AuIrTa [Imm2] / r2SCAN / maximum ρλ over the transport axes: 45.7 ×10⁻¹⁶ Ω m²